DFT results

We ran HSE06 on Rb2CaHgF6 (rubidium calcium mercury fluoride) (Fm-3m, No. 225) and found that its volume is 19 Å³ per atom. We ran PBEsol on LiCaLuF6 (lithium calcium lutetium fluoride) (P3, No. 143) (+1.6% strain along [1-100], no Poisson relaxation) (remark: doubtful: the differences between the cells may be largely numerical noise or rounding) and found that its electron band mass is 0.55 m0. When IrAgS4 (iridium silver sulfide) (P2/m, No. 10) is calculated with PBE0, the calculated Eg^dir is 1.695 eV. When CrSCl (Pmmn, No. 59) is calculated with HSE06 (remark: doubtful), the calculated band gap is 1.7 eV.